Computed values

crystal; symmetry; theory; remark; mixing enthalpy with respect to P4/mmm VRu2Ni and P4/mmm TiRu2Ni [meV atom⁻¹]
orthorhombic TiVRu4Ni2; Cmmm; PET-OMat-S (machine-learned potential); -; -2.902
tetragonal TiV3Ru8Ni4; I4/mmm; optB86b-vdW; doubtful: it includes the strain energy of another functional's geometry; -1.980